According to DFT-PBEsol, Cl_i at the pure edge dislocation, b = (1/2)⟨110⟩, in silver (Ag) in Fm-3m, No. 225 (b = 1/2⟨110⟩, ξ ∥ ⟨112⟩, (111) glide plane, defect repeated periodically every 9.9 Å along the line) has a distance from Cl to its nearest atom (in the bulk) of 2.44 Å and a Löwdin charge of Cl (in the bulk) of -0.40 e.